DFT (r2SCAN) gives Ag9Ge2O8(NO3) (P1) a volume of 14.4 Å³/atom.